- dissociation of adsorbed CHNCHC into adsorbed CCHNC and H on the Co/Si-terminated CoSi(100) surface: rev-vdW-DF2 (remark: not checked against measurements) reaction energy with each species adsorbed separately 0.49 eV
- the aqueous reaction HF + SiH3(GeH3) → SiH2F(GeH3) + H2, undissociated molecules at 1 mol/L in pure water, no explicit solvent: PBE0-D3(BJ)/SMD//B3LYP-D4 (remark: checked against only a few measurements; the continuum hydrates HF too weakly) ΔG at 25 °C -72.0 kJ mol⁻¹